Simulation summary

HSE06 predicts that rhombohedral Cd1 I6 K2 Sn1 (R3, rhombohedral) (under biaxial strain of -1% in the (0001) plane) has a (0001) out-of-plane strain of 1.350 %.

HSE06 predicts that LiVSe2 (R3m) (-0.75% biaxial strain in the (0001) plane) has a (0001) out-of-plane strain of 0.387 %.